First-principles data

1. hexagonal WO3 (space group P6/mmm), +2% biaxial strain in the (11-20) plane, other dimensions held: DFT-HSE06 CBM effective mass 0.28 mₑ; vs expt.: unstrained WO3 (P21/c): electron mass 0.9 m_e (298 K, approximate value)
2. NbSi (space group Cmmm): LAK electronic density of states near the Fermi level (within about 0.2 eV) 0.473 states/eV per atom, mean Fermi speed 8.046 10⁵ m/s
3. Ti₂AuNiCu₂In₂ (space group P4̄m2), in the Zr₂AuNiCu₂In₂ lattice: r2SCAN+rVV10 calculated band gap 0.00 eV
4. ScAlO₃ (space group R3̄): GW (G₀W₀@PBE) calculated band gap 7.06 eV
5. FePt₂Pd (space group Pmmm), in the FePt₂Ni lattice: vdW-DF-cx net spin moment 0.89 μB/atom
6. VFePdNi (space group P2/m), on the lattice of MnFePdNi: DFT-r2SCAN electronic density of states near the Fermi level (within about 0.2 eV) 0.916 states/eV per atom, mean Fermi speed 2.774 10⁵ m/s, spin polarization P close to the Fermi level -18.20 %, largest local magnetic moment (spin contribution) 3.240 μB
7. ScSnF₅ (space group Immm): DFT-PBEsol formation enthalpy -3.19 eV/atom
8. GaAlPSb (space group Pmc2₁): DFT-PBEsol (remark: doubtful: the gap is so narrow that the bands may be inverted) hole effective mass (harmonic mean over directions) 0.180 mₑ